Task: estimate the r²SCAN result for La3Y5S8 (R-3m).
Answer: reflectivity at 450 nm 32 %, reflectivity at 550 nm 53 %, reflectivity at 633 nm 73 % and reflectivity at 650 nm 76 %

Q: What does r²SCAN give for Ta4N5 (I4/m)?
A: The reflectivity at 450 nm is 57 %, the reflectivity at 550 nm is 66 %, the reflectivity at 633 nm is 68 % and the reflectivity at 650 nm is 68 %.